With HSE06 ΔSCF on r2SCAN geometries, we obtain for the Al–B complex (AlB–BN) in hexagonal boron nitride (at the measured lattice, charge +2, atom: B with 3 N at 1.53 to 1.67 Å and 1 Al at 2.11 Å, part of the defect) (remark: such values missed their lab check, which had only other elements) a core-level B 1s binding-energy shift (relative to the perfect crystal) of 2.18 eV.